DFT results

CoFe2O4 (Fd-3m, No. 227), under 10 GPa; optB86b-vdW; mean density of states in a window of roughly ±0.4 eV centred on EF: 0.783 states/eV per atom; spin polarization ratio near the Fermi energy: -86.57 %; largest atomic spin magnetic moment: 2.211 Bohr magnetons
CsTlCl3 (Fm-3m, No. 225), biaxially strained by -2% in the (001) plane; DFT (PBE); effective mass of electrons: 0.27 m_0